{"formula": "aluminum arsenide", "case": "substitutional Sb impurity at the Al site, charge-neutral", "xc": "HSE", "remark": "from a small supercell, whose images affect the defect strongly; the force constants are rough", "Sb self-force constant (same in all directions) [eV/Å²]": 8.6}
{"formula": "gaseous SbH2(vinyl)", "case": "name: dihydrido(vinyl)antimony", "xc": "PBE0-D3(BJ)//ωB97X-D3(BJ)", "remark": "not checked against measurements", "vertical ionization energy [eV]": 9.23, "ionization energy (adiabatic, cation rearranged) [eV]": 7.41}
{"formula": "amorphous phase of InGaZnO₄ (3 K/ps quench)", "case": "Ga atom (with a share of the trapped electrons; neighbours O at 1.90, 1.94 and 1.97 Å; nearest metal In at 2.71 Å; 1.58 Å from the defect) at an O vacancy holding one H (charge -1; as H on metal; the missing O was bonded to 1 In and 2 Ga; nearest metals Ga at 1.6 Å, In at 1.6 Å, Ga at 2.2 Å, In at 3.1 Å and Ga at 3.6 Å)", "xc": "r²SCAN", "remark": "not checked against measurements; a learned potential made the glass; metals trap two of the electrons, and in HSE06 such forms are almost never as stable as charge +1; without the cell's charged background, about 0.2 eV higher per unit of positive charge; with the core hole its sign may differ", "initial-state Ga 1s core-level binding energy shift relative to the Ga average in the defect-free film [eV]": 0.12, "initial-state Ga 1s core-level shift (CLS) from the same atom's binding energy in the pristine structure [eV]": -0.29}
{"formula": "NH₂ on p(2×1)-O/W(110), 0.5 ML O in threefold hollows", "case": "molecular adsorption, coverage 0.88 nm⁻²", "xc": "r²SCAN+rVV10", "remark": "not checked against measurements", "adsorption energy (negative if bound) [eV]": -3.69}